Calculated properties

PBEsol predicts that monoclinic SnTaTe4 (P2/m, monoclinic) has a density of states within about 0.2 eV of the Fermi level of 0.426 states/eV per atom.
SevenNet-l3i5 (machine-learned potential) gives rhombohedral SnPbSe2 (R-3m, rhombohedral) a formation energy of -0.50 eV/atom.
PBE predicts that In5GaP6 (P3m1) has a lattice constant a of 4.159 Å and a lattice constant c of 20.39 Å.
PBE gives the (010) facet of monoclinic Cu2GeSe3 (copper germanium selenide) (Cc, monoclinic) (film thickness 6.0 Å) a surface energy of 0.29 J/m2.
HSE06 gives cubic C (carbon) (Fd-3m, cubic) a computed band gap of 5.29 eV. When it is measured, the band gap is 5.47 eV (diamond II).
PET-OMat-S (machine-learned potential) predicts that a neutral Ge vacancy (site 1 of 4) in Ge2Si3 (R3m) (40-atom cell, Ge-rich) has a formation energy of 3.31 eV.
PBEsol predicts that Cu3Se2 (P-421m) has a density of states within about 0.2 eV of the Fermi level of 0.847 states/eV per atom.
PBEsol predicts that neutral antisite carbon on the silicon sublattice (CSi) in tetragonal Si2GeC (P-4m2, tetragonal) (32-atom host supercell, chemical potentials taken from the elemental phases) has a formation energy of 2.54 eV.
LDA gives monoclinic Al2Ga3As2Sb3 (Cm, monoclinic) (remark: doubtful: the gap is so narrow that the bands may be inverted) a hole mass (harmonic mean over directions) of 0.067 m_e.
r2SCAN gives lead on the indium site (PbIn) (site 1 of 5) in trigonal AlIn5As6 (P3m1, trigonal) (1 in every 15 substituted) (remark: doubtful) a net spin moment of the cell of 0.274 μB and a largest spin moment on one atom of 0.027 μB.
r2SCAN predicts that a neutral magnesium self-interstitial (Mg_i) in trigonal Mg2Pb (magnesium plumbide) (P-3m1, trigonal) (supercell of 27 atoms, under magnesium-rich conditions) (remark: doubtful) has a formation energy of 1.03 eV.
PBE+D3 gives Mg4S3Te (Pm) a computed band gap of 2.14 eV.
LDA predicts that tetragonal AlBP2 (P-4m2, tetragonal) (remark: doubtful) has a mean electronic relative permittivity of 10.19 and a long-wavelength refractive index (mean over directions) of 3.192.
PBE predicts that the (100) facet of orthorhombic MoTa (Cmmm, orthorhombic) (film thickness 11.3 Å) has a computed band gap of 0.00 eV.
PBE gives the (001) facet of karrooite (magnesium dititanate) (Cmcm, orthorhombic) (film thickness 5.1 Å) a mean distance to the nearest neighbour of 1.825 Å, a distance between the film's outermost nuclei of 4.139 Å and a shortest distance between two atoms of 1.689 Å.
PBE predicts that a neutral copper interstitial defect (Cu_i) in rhombohedral SnCdF6 (R-3, rhombohedral) (32-site supercell) has a largest shift of a host atom of 0.140 Å.